[r²SCAN on HSE06 geometries] 4H-silicon carbide, vanadium substitutional on silicon, 4H polytype, charge 0, spin 1/2, on the quasi-cubic site of Si, about Cs symmetry, nucleus: Si with 4 C at 1.87 to 1.90 Å, 3.13 Å from the atom with the most spin, mean of 4 alike (remark: the isotropic part lacks core polarization): isotropic hyperfine interaction with the ²⁹Si nucleus = -28.9 MHz, anisotropic HF interaction constant b for ²⁹Si (defined by A∥ = a + 2b) = -1.71 MHz
[hybrid DFT (HSE06)] quartz (silicon dioxide) (P3_221), gallium–gallium complex (Ga_Si–Ga_Si), charge -1, spin 1/2, about C1 symmetry, nucleus: Si with 4 O at 1.59 to 1.62 Å, 3.99 Å from the atom with the most spin (remark: the isotropic part lacks core polarization): isotropic hyperfine interaction with the ²⁹Si nucleus = 0.53 MHz, anisotropic HF interaction constant b for ²⁹Si (defined by A∥ = a + 2b) = -0.26 MHz
[r²SCAN on HSE06 geometries] α-Al2O3 (R-3c), Si on Al's site next to a vacancy of Al, charge -1, spin 1/2, about C1 symmetry, nucleus: Si with 6 O at 1.75 to 1.88 Å, part of the defect, 7.92 Å from the atom with the most spin (remark: the isotropic part lacks core polarization): isotropic hyperfine interaction with the ²⁹Si nucleus = 0.31 MHz, anisotropic HF interaction constant b for ²⁹Si (defined by A∥ = a + 2b) = -0.09 MHz
[hybrid DFT (HSE06)] β-silicon nitride, osmium substitutional on silicon (Os_Si), charge +2, spin 1, about Cs symmetry, nucleus: Si with 4 N at 1.70 to 1.79 Å, 3.17 Å from the atom with the most spin (remark: the ground state is unsure; the isotropic part lacks core polarization): isotropic hyperfine interaction with the ²⁹Si nucleus = -2.05 MHz, anisotropic HF interaction constant b for ²⁹Si (defined by A∥ = a + 2b) = -0.87 MHz
[r²SCAN on HSE06 geometries] hafnon (hafnium orthosilicate), silicon–vacancy complex (Si_Hf–V_Hf), charge -1, spin 1/2, about C1 symmetry, nucleus: Si with 4 O at 1.61 to 1.70 Å, 1.7 Å from the atom with the most spin (remark: the isotropic part lacks core polarization): isotropic hyperfine interaction with the ²⁹Si nucleus = 33.1 MHz, anisotropic HF interaction constant b for ²⁹Si (defined by A∥ = a + 2b) = -0.88 MHz
[DD-PBE0 on HSE06 geometries] Si2N2O (disilicon dinitride oxide) (Cmc2_1), manganese substitutional on silicon (Mn_Si), charge 0, spin 3/2, about C1 symmetry, nucleus: Si with 1 O at 1.62 Å and 3 N at 1.72 to 1.73 Å, 3.13 Å from the atom with the most spin (remark: the isotropic part lacks core polarization): isotropic hyperfine interaction with the ²⁹Si nucleus = -7.82 MHz, anisotropic HF interaction constant b for ²⁹Si (defined by A∥ = a + 2b) = -0.82 MHz
[r²SCAN on HSE06 geometries] Si (silicon), aluminum–tellurium complex (Al_Si–Te_Si), charge 0, spin 1/2, about C3v symmetry, nucleus: Si with 4 Si at 2.36 Å, 4.26 Å from the atom with the most spin, mean of 3 alike (remark: the cell is far too small for this state; rough, as it's sensitive to the k-mesh; the isotropic part lacks core polarization): isotropic hyperfine interaction with the ²⁹Si nucleus = -13.2 MHz, anisotropic HF interaction constant b for ²⁹Si (defined by A∥ = a + 2b) = 0.10 MHz
[hybrid DFT (HSE06)] baddeleyite-type hafnia, lanthanum–silicon complex (La_Hf–Si_Hf), charge 0, spin 1/2, about C1 symmetry, nucleus: Si with 5 O at 1.67 to 1.84 Å, part of the defect, 2.99 Å from the atom with the most spin (remark: a lower, rearranged state exists; the isotropic part lacks core polarization): isotropic hyperfine interaction with the ²⁹Si nucleus = 16.5 MHz, anisotropic HF interaction constant b for ²⁹Si (defined by A∥ = a + 2b) = -0.39 MHz